Calculated properties

ωB97M-V//r²SCAN+rVV10 predicts that the etch step (*Ge)2(*GeH)SiF + HF(g) → (*Ge)(*GeH)SiF2 + *GeH (HF breaking the Si-Ge back bond; Ge in place of three of the site's Si neighbours) on Si(100)-(2×1), with one H on each dimer atom (1.18 nm² cell) (remark: not checked against measurements) has an adsorption energy before reaction (negative if bound) of -0.36 eV and a reaction energy with the separated reactants as the zero of energy of -0.73 eV.
r²SCAN+rVV10 gives the reaction O-SiH2(NEt2)* + NH2 → O-SiH(NEt2)* + NH3 (hydrogen abstraction by a radical; following O-H* + SiH2(NEt2)2 → O-SiH2(NEt2)* + HNEt2; the grafted Si is bonded to one O of the surface) on SiO2(101) (α-cristobalite, 4.9 single silanols/nm²) (A_cell = 1.63 nm²) (remark: not checked against measurements; no other adsorption site was searched) a reactant adsorption energy (negative if bound) of -0.39 eV.